DFT results

Crystal & Case & Theory & Remark & Result \\
\hline
clean Mo(110) & C atom (in C4H9S; bonded to 2 H and 2 C; the higher in binding energy of 2 such) of reacted BuSH (split into C4H9S (on Mo) and H (on Mo)), coverage 0.89 per nm² & r2SCAN+rVV10 & other products may be lower & bond length C-H 1.10 Å; bond length C-C 1.52 Å; height above the adsorbate-free surface's top heavy atom 3.9 Å \\
gas-phase dissociative electron attachment e⁻ + ZrCl3(SMe) → ZrCl3⁻ + SMe & - & r2SCAN-D4//ωB97X-D3(BJ) & not checked against measurements; a ground state's spin is unsure & thermochemical threshold energy at 0 K 2.26 eV \\
CH$_{3}$CH* → CH$_{2}$CH* + H* step on the Si-terminated RhSi(011) slab (MnP prototype, axes b < a < c) & - & harmonic transition-state theory on RPBE//rev-vdW-DF2 & - & log10 of the forward rate constant in s⁻¹ (200 °C) 3.4; log10 of the forward rate constant in s⁻¹ (300 °C) 5.1; log10 of the forward rate constant in s⁻¹ (400 °C) 6.2; log10 of the backward rate constant in s⁻¹ (300 °C, per site at unit coverages) 4.1 \\
amorphous InGaZnO$_{4}$ & O atom (neighbours Ga at 1.85 Å (which has 4 O), Ga at 1.86 Å (4 O), In at 2.13 Å (4 O); 2.95 Å from the defect) at an O vacancy (charge 0; the missing O was bonded to 3 In and 1 Ga; nearest metals In at 1.5 Å, In at 2.1 Å, Ga at 2.5 Å, In at 2.8 Å and Ga at 3.5 Å), 1 eV broadening, energy scale calibrated to ZnO's measured peak & r2SCAN with half a core hole & not checked against measurements; a learned potential made the glass & peak cross-section of the O K-edge absorption (1st of 4 peaks) 1.06 Mb; peak cross-section of the O K-edge absorption (2nd of 4 peaks) 1.15 Mb; peak cross-section of the O K-edge absorption (3rd of 4 peaks) 0.73 Mb; peak cross-section of the O K-edge absorption (4th of 4 peaks) 0.49 Mb \\